DFT-LDA gives RuCr₈ (#139) a density of states within about 0.2 eV of the Fermi level of 1.027 states/eV per atom.